Formula & Symmetry & System & Functional & Remark & Result \\
\hline
Pb3TiO6 & Cmc21 & - & DFT (r2SCAN) & signs depend on the cell's orientation & second harmonic generation (SHG) coefficient d$_{31}$ 27.2 pm/V; second harmonic generation (SHG) coefficient d$_{33}$ 15.7 pm/V; second harmonic generation (SHG) coefficient d$_{32}$ 6.69 pm/V \\
CuYSrSe$_{2}$S & Cmcm, #63 & - & hybrid DFT (HSE06) & - & high-frequency dielectric constant 6.21; refr. index 2.49; linear birefringence 0.120; sub-gap reflectivity R 0.183; electronic polarizability α$_{e}$ 21.2 Å³ per formula unit \\
SrSi$_{7}$N$_{10}$ & Pc, #7 & - & DFT (r2SCAN) & - & band center of the strongest IR absorption 941 1/cm; infrared intensity I$_{IR}$ of the strongest IR-active phonon 2272 km/mol; summed IR intensity ΣI_IR 22240 km/mol; highest polar longitudinal optical phonon frequency 1218 1/cm \\
potassium metaarsenate & P2$_{1}$2$_{1}$2$_{1}$, #19 & - & DFT (r2SCAN) & - & ω$_{max}$ 987 1/cm; highest LO phonon frequency at Γ 987 1/cm; phonon band center 346 1/cm; Debye temperature from the mean phonon frequency 664 K; largest frequency gap in the phonon band structure 97 1/cm; phonon zero-point energy E$_{ZP}$ 64.4 meV per atom \\
Cu$_{2}$Sm$_{2}$Ba$_{4}$O$_{9}$ & P$\bar{4}$n2, #118 & - & DFT (r2SCAN) & has imaginary modes; without LO-TO splitting & maximum zone-center phonon frequency (no LO-TO splitting) 599 1/cm \\
CNGS (CNGS) & - & - & DFT (r2SCAN) & - & refractive index for light polarized perpendicular to the c axis 1.803; refractive index for light polarized along the c axis 1.889 \\
Hg2Mn3O8 & C2/m & at 600 K & r2SCAN+U & - & intragranular κ$_{lat}$ along the a axis (grain size 100 nm) 1.8 W/(m K); lattice thermal conductivity κ$_{L}$ of an individual 100 nm crystallite along the b axis 2.4 W/(m K); phonon thermal conductivity in the c direction inside one 100 nm grain 3.3 W/(m K) \\
NiMg$_{7}$Si$_{4}$O$_{16}$ & P$\bar{1}$, #2 & - & r2SCAN+U & without LO-TO splitting & maximum zone-center phonon frequency (no LO-TO splitting) 983 1/cm \\
γ-ZrP (Zr(H$_{2}$PO$_{4}$)(PO$_{4}$)·2H$_{2}$O) & - & valence-band holes & HSE06 with spin–orbit coupling & The holes are so heavy that they may hop rather than move in bands, which the calculation assumes & thermopower S with 1e+18 carriers/cm³ at 900 K 828 μV/K; thermopower S with 1e+19 carriers/cm³ at 900 K 629 μV/K; thermopower S with 1e+20 carriers/cm³ at 900 K 431 μV/K; thermopower S with 1e+21 carriers/cm³ at 900 K 232 μV/K \\
MgSnAsP & Cc & - & r2SCAN+rVV10 & - & formation energy relative to the convex hull 2 meV per atom; atomization energy per atom 3.37 eV atom⁻¹; ρ 3.97 g cm⁻³; formation energy with SOC -0.400 eV atom⁻¹ \\
RhBaAsO$_{6}$ & P312, #149 & at 300 K & DFT (r2SCAN) & - & lattice thermal conductivity along the a axis 8.2 W/(m K); b-direction phonon thermal conductivity k$_{ph}$ 8.2 W/(m K); lattice thermal conductivity κ$_{l}$ in the c direction 3.9 W/(m K) \\
strontium nitride chloride & R$\bar{3}$m, #166 & at 600 K & DFT (r2SCAN) & - & phonon thermal conductivity (κ$_{ph}$) 2.0 W/(m K); lattice thermal conductivity κ$_{l}$ in the absence of isotopic disorder 2.0 W/(m K); lattice thermal conductivity at a grain size of 100 nm 1.8 W/(m K); lattice thermal diffusivity α$_{L}$ 1.1 mm²/s; ρc_v 1.76 MJ/(m³ K); heat-capacity-weighted anharmonic phonon linewidth as a percentage of frequency 7.4 \\